DFT results

K6TaNbO16 in C2, No. 5, -2% biaxial strain in the (001) plane by MACE-MPA-0+D3(BJ) (machine-learned potential) => strain energy per atom 2.511 meV atom⁻¹, average in-plane stress (σxx + σyy)/2 (tensile > 0) -1.317 GPa
TiZr2TaSe8 in C2/m, +0.75% biaxial strain in the (100) plane by PBE+D3(BJ) => strain energy per atom 0.933 meV atom⁻¹, average in-plane stress (σxx + σyy)/2 (tensile > 0) 0.925 GPa
ordered Sn0.4Si0.6 in Cm, No. 8, +2% biaxial strain in the (001) plane, other dimensions held by DFT (r2SCAN) => strain energy per atom 9.865 meV atom⁻¹, average in-plane stress (σxx + σyy)/2 (tensile > 0) 3.008 GPa
In4Al4P4Sb3As in R3m, No. 160, -1% biaxial strain in the (0001) plane by DFT (PBE) => strain energy per atom 2.141 meV atom⁻¹, average in-plane stress (σxx + σyy)/2 (tensile > 0) -1.273 GPa
HfV2C2Si in P3m1, No. 156, -2.4% biaxial strain in the (0001) plane by PET-OMat-S (machine-learned potential) => strain energy per atom 12.80 meV atom⁻¹, average in-plane stress (σxx + σyy)/2 (tensile > 0) -7.215 GPa
CdCl2 in R-3m, No. 166, +1% biaxial strain in the (0001) plane by r²SCAN+D3(BJ)-ATM => strain energy per atom 1.074 meV atom⁻¹, average in-plane stress (σxx + σyy)/2 (tensile > 0) 0.682 GPa
Co3NiCu4 in C2, No. 5, +1% biaxial strain in the (100) plane, other dimensions held by EAM (force field) => strain energy per atom 2.254 meV atom⁻¹, average in-plane stress (σxx + σyy)/2 (tensile > 0) 3.047 GPa
hexagonal Ge2Bi2Te5 in P-3m1, -1.5% biaxial strain in the (0001) plane by r²SCAN+rVV10 => strain energy per atom 3.772 meV atom⁻¹, average in-plane stress (σxx + σyy)/2 (tensile > 0) -1.268 GPa
LiZrNbAg in Pmm2, No. 25, -1% biaxial strain in the (100) plane by PET-OMat-S (machine-learned potential) => strain energy per atom 1.861 meV atom⁻¹, average in-plane stress (σxx + σyy)/2 (tensile > 0) -1.632 GPa
LaLuAl2O6 in R3, No. 146, +0.5% biaxial strain in the (0001) plane by DFT (PBE) => strain energy per atom 0.628 meV atom⁻¹, average in-plane stress (σxx + σyy)/2 (tensile > 0) 2.168 GPa
CuP2BiSe6 in P-31c, No. 163, +1.5% uniaxial strain along [11-20], other dimensions held by MACE-MPA-0+D3(BJ) (machine-learned potential) => strain energy per atom -0.211 meV atom⁻¹, uniaxial stress (tension positive) 0.683 GPa
Co3PtSi4 in R3, No. 146, +1.12% shear strain between [11-20] and [0001] by PET-OMat-S (machine-learned potential) => strain energy per atom 0.320 meV atom⁻¹, shear stress component 0.785 GPa
Pb4SnTe5 in C2/m, +0.5% biaxial strain in the (100) plane by DFT (PBEsol) => strain energy per atom 0.336 meV atom⁻¹, average in-plane stress (σxx + σyy)/2 (tensile > 0) 0.348 GPa
Ge2Sb2Se2Te3 in Cm, +1.5% biaxial strain in the (100) plane by DFT (r2SCAN) => strain energy per atom 5.853 meV atom⁻¹, average in-plane stress (σxx + σyy)/2 (tensile > 0) 1.456 GPa
BaSrHfTiO6 in Pmmm, No. 47, -2% uniaxial strain along [001] by DFT (PBEsol) => strain energy per atom 4.524 meV atom⁻¹, uniaxial stress (tension positive) -5.544 GPa
Mg2CdZnO4 in P4/mmm, -1% uniaxial strain along [110] by DFT (PBE) => strain energy per atom 0.764 meV atom⁻¹, uniaxial stress (tension positive) -2.064 GPa
ordered Hf0.5Zr0.5O2 in P21, No. 4, +3.6% biaxial strain in the (010) plane, other dimensions held by DFT (PBEsol) => strain energy per atom 36.20 meV atom⁻¹, average in-plane stress (σxx + σyy)/2 (tensile > 0) 13.78 GPa
Ag2PbSnSe4 in I-4, No. 82, +1.12% shear strain between [110] and [001] by PBE+D3(BJ) => strain energy per atom -0.948 meV atom⁻¹, shear stress component -0.353 GPa
rock-salt KF, +2% uniaxial strain along [001] by PBE+D3(BJ) => strain energy per atom 1.429 meV atom⁻¹, uniaxial stress (tension positive) 1.154 GPa
rhombohedral graphite (C) in R-3m, +1% biaxial strain in the (0001) plane by rev-vdW-DF2 => strain energy per atom 6.012 meV atom⁻¹, average in-plane stress (σxx + σyy)/2 (tensile > 0) 11.84 GPa
ordered Ga0.5Al0.5Sb in R3m, No. 160, +2% biaxial strain in the (0001) plane by DFT (PBEsol) => strain energy per atom 7.735 meV atom⁻¹, average in-plane stress (σxx + σyy)/2 (tensile > 0) 2.112 GPa
WAl4 in I4/m, No. 87, +2.4% biaxial strain in the (100) plane, other dimensions held by SevenNet-0 (machine-learned potential) => strain energy per atom 12.93 meV atom⁻¹, average in-plane stress (σxx + σyy)/2 (tensile > 0) 5.300 GPa
GeSi2O6 in C2, No. 5, -2.25% biaxial strain in the (100) plane by PET-OMat-S (machine-learned potential) => strain energy per atom 3.894 meV atom⁻¹, average in-plane stress (σxx + σyy)/2 (tensile > 0) -2.030 GPa
KLaZr2O6 in I-42m, +4.5% biaxial strain in the (100) plane by MACE-MPA-0 (machine-learned potential) => strain energy per atom 42.96 meV atom⁻¹, average in-plane stress (σxx + σyy)/2 (tensile > 0) 9.845 GPa
antifluorite Na2S in Fm-3m, +1.6% biaxial strain in the (001) plane, other dimensions held by DFT (r2SCAN) => strain energy per atom 2.476 meV atom⁻¹, average in-plane stress (σxx + σyy)/2 (tensile > 0) 1.202 GPa
Hf2Ti2C3N in R-3m, No. 166, -1.5% uniaxial strain along [0001] by PET-OMAD-S (machine-learned potential) => strain energy per atom 3.139 meV atom⁻¹, uniaxial stress (tension positive) -6.059 GPa
ordered Mg0.25Zn0.75O in P3m1, No. 156, +1.2% biaxial strain in the (11-20) plane by PET-OMat-S (machine-learned potential) => strain energy per atom 2.069 meV atom⁻¹, average in-plane stress (σxx + σyy)/2 (tensile > 0) 2.286 GPa
Sc2BiAlO6 in R3, No. 146, +6.75% shear strain between [11-20] and [0001] by PET-OMat-S+D3(BJ) (machine-learned potential) => strain energy per atom 12.16 meV atom⁻¹, shear stress component 4.678 GPa
W2MoO9 in P-3m1, No. 164, +3% uniaxial strain along [0001], other dimensions held by SevenNet-l3i5 (machine-learned potential) => strain energy per atom 11.41 meV atom⁻¹, uniaxial stress (tension positive) 8.379 GPa
Na3BS3 in C2/c, No. 15, +3% shear strain between [001] and [010] by DFT (LDA) => strain energy per atom 0.657 meV atom⁻¹, shear stress component 0.379 GPa
NaSi2N3 in Cmc21, No. 36, +3.38% shear strain between [100] and [001] by PBE+D3(BJ) => strain energy per atom 3.357 meV atom⁻¹, shear stress component 3.002 GPa
hexagonal CdS, +0.75% biaxial strain in the (0001) plane by DFT (PBE) => strain energy per atom 0.816 meV atom⁻¹, average in-plane stress (σxx + σyy)/2 (tensile > 0) 0.710 GPa